DFT results

With r2SCAN, we obtain for Mg6Y2Zr (P6/mmm) a formation energy per atom of -0.01 eV per atom.
Calculations on a (010) slab of AlSc₂Y₃N₆ (C2/m, #12) (14.7 Å film) with HISS (remark: doubtful: it includes the strain energy of another functional's geometry) yield a specific surface energy of 2.52 J/m^2.
With HSE06, we obtain for a (100) slab of Ni₈P (I4/mmm, #139) (10.9 Å film) (remark: doubtful: the cells may be in different spin or electronic states, so their differences needn't come from the stated change) a density of states N(E) averaged over approximately E_F ± 0.2 eV of 0.237 states/eV per atom, a spin polarisation of the electronic states near the Fermi level of 12.86 % and a maximum spin magnetic moment on a single atom of 1.213 μB.
With r2SCAN, we obtain for LiRbCsSb (P2₁/m, #11) (remark: doubtful: two programs disagree under PBEsol) a directionally averaged hole effective mass (harmonic mean) of 2.231 m_e.
Calculations on Pt₂CoNi₃ (Pm, #6) with HSE06 (remark: doubtful: it includes the strain energy of another functional's geometry) yield a mixing enthalpy with respect to P2/m NiPt and P2/m NiCo of -83.27 meV per atom.
With HSE06, we obtain for a (001) slab of In₄CuAg₂ (C2/m, #12) (10.8 Å film) (remark: doubtful) a density of states N(E) averaged over approximately E_F ± 0.2 eV of 0.358 states/eV per atom.
Calculations on a (10-10) slab of BiInO₂ (P6₃/mmc, #194) (11.6 Å film) with HSE06 (remark: doubtful: it includes the strain energy of another functional's geometry) yield a specific surface energy of 0.57 J/m^2.
With r²SCAN+D4, we obtain for neutral aluminum on the antimony site (AlSb) in AlGa₃P₃Sb (Pmm2, #25) (32-atom cell) (remark: doubtful: the moment doesn't fit the electron count, so bands are partly filled on this k-mesh) a M_tot per cell of 0.667 μB and a maximum spin magnetic moment on a single atom of 0.081 μB.
Calculations on a neutral N interstitial in La2Ag3Cu2 (C2/m) (28-atom cell) with r²SCAN+rVV10+SOC yield a density of states N(E) averaged over approximately E_F ± 0.4 eV of 0.531 states/eV per atom.
Calculations on Cd₂Mg₂STe₃ (Cm, #8) with r2SCAN yield a formation energy per atom of -0.89 eV per atom.
With HISS, we obtain for Na substituting for Ca in CaIrInGa2Al (Pmma) (1 in 4) a density of states N(E) averaged over approximately E_F ± 0.4 eV of 0.238 states/eV per atom.
With PET-OMAD-S (machine-learned potential), we obtain for HgCd₅S₅Se (Pm, #6) a B_0 of 58 GPa.